Computed values

We ran HSE on B at a substitutional site adjacent to Pt at a substitutional site (BSi–PtSi) in Si (charge 0, spin 1/2, about C3v symmetry, nucleus: Si with 4 Si at 2.35 to 2.38 Å, 7.83 Å from the atom with the most spin, mean of 3 alike) (remark: the isotropic part lacks core polarization) and found that its principal ²⁹Si hyperfine value (smallest in size) is -3.41 MHz, its principal ²⁹Si hyperfine value (middle in size) is -3.61 MHz and its principal ²⁹Si hyperfine value (largest in size) is -7.36 MHz.
We ran PBEsol ΔSCF on r²SCAN+rVV10 geometries on a surface Zn atom (bonded to 3 O, and to I of the adsorbate; 0.9 Å below the adsorbate-free surface's top heavy atom; one of 3 alike) beside reacted SiH2I2 (split into H2ISi (on O) and I (on Zn)) on bare amorphous InGaZnO4 (coverage 0.86 per nm²) (remark: its lab check passed, but had no case like this; one small patch, and a learned potential made the glass; its calibration, in a metal, may not carry over; other products may be lower) and found that its core-level Zn 2p3/2 binding energy (from the vacuum level of the adsorbate-free surface, calibrated to one measured line) is 1027.81 eV.
We ran r²SCAN on a Zn atom (neighbours O at 1.96, 1.99, 2.01 and 2.04 Å; nearest metal Zn at 2.80 Å; 2.01 Å from the defect) at an O vacancy (charge +1; the missing O was bonded to 2 In and 2 Zn; nearest metals Zn at 2.0 Å, In at 2.0 Å, In at 2.4 Å, Zn at 2.8 Å and In at 3.4 Å) in a-InGaZnO (In:Ga:Zn = 2:1:3) (remark: not checked against measurements; a learned potential made the glass; it may ionize in a larger cell; the isotropic part lacks core polarization; this form is never the stable one in HSE06) and found that its isotropic ⁶⁷Zn hyperfine coupling is 16.4 MHz, its principal ⁶⁷Zn hyperfine value (smallest in size) is 14.2 MHz, its principal ⁶⁷Zn hyperfine value (middle in size) is 16.1 MHz and its principal ⁶⁷Zn hyperfine value (largest in size) is 18.8 MHz.
When a single gas-phase pair of neutral Be and In atoms (lowest electronic state found, relative to the separate atoms) is calculated with scalar-relativistic CCSD(T) (remark: not checked against measurements), the interaction energy (0.9 Å apart) is 62.57 eV, the interaction energy (1 Å apart) is 41.02 eV, the interaction energy (1.1 Å apart) is 27.74 eV, the interaction energy (1.2 Å apart) is 19.17 eV, the interaction energy (1.3 Å apart) is 13.38 eV and the interaction energy (1.4 Å apart) is 9.389 eV.
When [FeI(H<sub>2</sub>O)<sub>5</sub>]2+ (solvent: water) (octahedral, sextet) is calculated with ωB97M-V/SMD//B3LYP-D4 with no outer waters, the intrinsic atomic orbital charge on Fe is 1.82 e, the intrinsic atomic orbital charge on the I ligand is -0.50 e, the mean intrinsic atomic orbital charge per water ligand is 0.13 e, the intrinsic atomic orbital charge on the most positive H is 0.453 e and the spin population on Fe is 4.28.
When Ti-doped rocksalt GaN with Ti on 12.5% of cation sites and charge-compensating cation vacancies on 4.17% (stress-free, one quasi-random Ga40Ti6N48 cell) is calculated with r²SCAN (remark: not checked against measurements), the lattice constant a is 4.225 Å.
When the gas-phase reaction AsH2(NiPr2) → AsH2(NHiPr) + propene is calculated with ωB97M(2)//PBE0-D3(BJ) (remark: not checked against measurements), the activation enthalpy at 298 K (one step) is 267.4 kJ/mol.
We ran HSE on In-site Mg adjacent to an In vacancy (MgIn–VIn) in bixbyite In<sub>2</sub>O<sub>3</sub> (space group No. 206) (charge -1, spin 1/2, on the In site with 6 O at a mean 2.18 Å and the In site with 6 O at a mean 2.19 Å, about C1 symmetry, nucleus: O with 4 In at 2.16 to 2.26 Å, 3.61 Å from the atom with the most spin) and found that its net p spin on the atom (in its PAW sphere) is 0.014 electrons.
We ran optB88-vdW//rev-vdW-DF2 on the reaction MoO2Br2(g) + 3/2 N2H4(g) → Mo(s) + 3/2 N2(g) + 2 HBr(g) + 2 H2O(g) (remark: this method missed its lab check, putting depositions too far uphill) and found that its electronic reaction energy is 0.47 eV, its reaction free energy with each gas at 1 bar (200 °C) is -1.85 eV, its reaction free energy with each gas at 1 bar (300 °C) is -2.25 eV and its reaction free energy with each gas at 1 bar (400 °C) is -2.66 eV.
We ran RPBE//rev-vdW-DF2 on nitrogen adatom at the silicon-terminated (112) face of tetragonal WSi<sub>2</sub> (remark: the same calculation in rev-vdW-DF2 missed its lab check) and found that its formation energy (against NH3(g) and H2(g)) is 0.26 eV.
When C2H2 adsorbed on Ru(0001), with a full layer of H in fcc hollows (coverage 0.99 per nm², intact) is calculated with rev-vdW-DF2 (remark: not checked against measurements; at best metastable, as a reacted form is lower in r2SCAN+rVV10; a bond of the surface opens), the adsorption energy (negative if bound) is -1.46 eV.
When an O atom (bonded to 1 Ga and 3 Zn at 1.87 to 2.13 Å) in a-InGaZnO (In:Ga:Zn = 1:1:2) (defect-free, quenched sample 5) is calculated with LAK on r²SCAN geometries (remark: such values missed their lab check; a learned potential made the glass), the quadrupole coupling C_Q of ¹⁷O is 3.39 MHz.
We ran r²SCAN on the O-O pair (O off-centre on a vacant Ir site) in Ir (space group Fm-3m) (108-site supercell, 5.82 Å apart, on lattice sites 4.72 Å apart, sharing no host neighbours, each O beside 3 Ir) (remark: this method missed its lab check on indium's pairs in Cu and Ag; may include binding to the vacancy beside O; the interaction reaches far, so further shells and periodic images may matter) and found that its binding energy (positive if they attract) is 0.080 eV.
When gas-phase Mo(CO)3(PH3) fragmentation yielding Mo(CO)3 and PH3 is calculated with B2GP-PLYP-D3(BJ)//ωB97X-D3(BJ) (remark: not checked against measurements), the bond dissociation energy at 0 K is 1.43 eV.
When gas-phase silyl group transfer between SiCl(CH<sub>3</sub>)<sub>3</sub> and SiH<sub>4</sub> producing CH<sub>3</sub>Si(CH<sub>3</sub>)<sub>2</sub>SiH<sub>3</sub> and HCl is calculated with ωB97X-D3(BJ), the Si-Si distance (new bond in the first product) is 2.33 Å, the Si-Si Mayer bond order (new bond in the first product) is 0.93, the Hirshfeld charge on the Si at the reaction site in the first product is 0.29 e, the H-Cl distance (new bond in the second product) is 1.28 Å and the H-Cl Mayer bond order (new bond in the second product) is 0.99.
When the gas-phase dissociative ionization e⁻ + InMe2(iPr) → InMe2⁺ + iPr + 2 e⁻ is calculated with r²SCAN-D4//ωB97X-D3(BJ) (remark: not checked against measurements), the thermochemical threshold energy at 0 K is 7.85 eV.